| Crystal | Space group | System | Method | Remark | Result |
|---|---|---|---|---|---|
| titanium ruthenium platinum silicide TiRuPtSi2 | I-4m2 | - | GGA-PBE | - | density of states within about 0.2 eV of the Fermi energy 0.543 states/eV per atom; free-carrier plasma energy averaged over all directions 4.251 eV; unscreened plasma energy in the basal plane 3.733 eV; Drude plasma frequency for light polarized along c 5.134 eV; orientation-averaged ρλ product 12.62 10⁻¹⁶ Ω m²; ρλ perpendicular to the c-axis 15.60 10⁻¹⁶ Ω m² |
| WMo3S4Se4 | Pm | +1% biaxial strain in the (001) plane | rev-vdW-DF2 | - | a 5.654 Å; b-axis lattice constant 3.266 Å; c 12.68 Å; theoretical density 6.497 g/cc; average nearest-neighbor distance 2.461 Å; shortest center-to-vertex distance in the S coordination polyhedron 2.418 Å |
| In4SiGe3O14 | R-3m | -3% uniaxial strain along [1-100], other dimensions held | r2SCAN meta-GGA | doubtful | directional harmonic mean hole mass ⟨1/mh*⟩⁻¹ 1.471 m_0 |
| cubic CsO4Cl | - | +1.6% biaxial strain in the (001) plane | PET-MAD-S 1.6 (machine-learned potential) | - | ΔE vs. the undeformed cell 1.178 meV per atom; average in-plane stress (tensile positive) 0.546 GPa |
| LiMnAsO4 | I-4 | +1.6% uniaxial strain along [001] | GGA-PBE | - | a 4.944 Å; c 8.079 Å; theoretical density 3.377 g/cc; average nearest-neighbor distance 1.819 Å; shortest center-to-vertex distance in the O coordination polyhedron 1.728 Å; distance from O to its farthest first-shell neighbor 1.728 Å |
| palladium nickel silicide Pd3Ni5Si8 | Pm | - | MACE-MPA-0 (machine-learned potential) | - | atomic volume 13.1 Å³/atom |
| GeGa2Te4 | I-4m2 | - | DFT-LDA | doubtful: it includes the strain energy of another functional's geometry | E_form -0.07 eV/atom |
| MgCoO2 | P3m1 | - | PET-OMat-S (machine-learned potential) | not the ground state | frequency of the lowest Γ-point optical mode (negative values denote imaginary frequencies) 127.3 cm^-1 |
| hafnium zirconium vanadium nitride HfZrVN3 | Imm2 | - | GGA-PBE | - | density of states within about 0.2 eV of the Fermi energy 0.413 states/eV per atom |
| In3NAsSb | P3m1 | +1.6% biaxial strain in the (0001) plane | GGA-PBEsol | - | atomic volume 25.9 Å³/atom |
| Zn2STe | P-4m2 | -0.75% biaxial strain in the (110) plane | Stillinger-Weber (force field) | - | frequency of the lowest Γ-point optical mode (negative values denote imaginary frequencies) 121.2 cm^-1 |
| indium gallium antimonide InGaSb2 | Cm | +2.4% biaxial strain in the (100) plane | GGA-PBEsol | - | a 22.96 Å; b-axis lattice constant 4.572 Å; c 7.935 Å; theoretical density 5.451 g/cc; average nearest-neighbor distance 2.715 Å; shortest center-to-vertex distance in the In coordination polyhedron 2.807 Å |
| cesium lithium copper sulfide CsLi2CuS2 | P-6m2 | - | PET-OMat-S (machine-learned potential) | - | E_form -0.14 eV/atom |
| InGa2AlAs4 | Cm | +1.5% uniaxial strain along [001] | PET-OMat-S (machine-learned potential) | - | ΔE vs. the undeformed cell 1.581 meV per atom; applied uniaxial stress (σ > 0 for tension) 1.342 GPa |
| Na2H3CO4F | P2_1/m | +2% biaxial strain in the (010) plane, other dimensions held | GGA-PBEsol | - | ΔE vs. the undeformed cell 2.288 meV per atom; average in-plane stress (tensile positive) 2.062 GPa |
| InGa2PAs2 | Imm2 | -3% biaxial strain in the (001) plane | GGA-PBE | - | conduction-band effective mass 0.05 m_0 |